DFT results

| compound | case | theory | remark | result |
|---|---|---|---|---|
| elemental silicon-I | interstitial rhodium, charge 0, spin 1/2, about C2v symmetry, nucleus: Si with 4 Si at 2.36 to 2.39 Å and 1 Rh at 2.73 Å, 2.73 Å from the atom with the most spin, mean of 4 alike | DD-PBE0 on HSE06 geometries | sensitive to the k-mesh; rough, as it's sensitive to the k-mesh; the isotropic part lacks core polarization | isotropic ²⁹Si hyperfine coupling a -7.14 MHz; axial ²⁹Si hyperfine coupling b (A∥ = a + 2b) -2.92 MHz |
| non-crystalline In-Zn oxide of metal composition In:Zn = 1:2 | In atom (bonded to 6 O at 2.10 to 2.26 Å), defect-free, melt-quenched sample 1 | HSE06 on r2SCAN geometries | such values missed their lab check, which had only other elements; a learned potential made the glass | quadrupole coupling C_Q of ¹¹⁵In -160 MHz |